Computed values

Within r2SCAN+rVV10, Mg2CdSeS2 (110) in Cmc21 (top layer MgS, then CdSe) is found to have a tensile surface stress averaged over directions of 0.3 N/m.

Ho2Au2Sn (100) in P42/mnm (top layer half a layer of Sn, then 2 Au) was studied in r²SCAN, where its surface energy equals 1.13 J/m².

arsenopyrite-type RhSb2 (010) (top layer Sb, then Rh) was studied in r²SCAN, where its surface energy equals 1.04 J/m².

Within r²SCAN, UFe4P12 (310) in Im-3 (top layer 2 P, then U (out of UFe2), P, 2 P and 2 Fe, from the bulk band edges) is found to have an electron affinity of 4.25 eV.